First-principles data

| compound | symmetry | system | method | remark | result |
|---|---|---|---|---|---|
| Mo3S5Se | P3m1 | - | r2SCAN+D3(BJ)-ATM | - | electron effective mass 0.62 electron masses |
| FeB-type TiSi | - | (001) biaxial strain, ε = +1% | HSE | without LO-TO splitting | highest zone-center phonon 458 cm⁻¹ |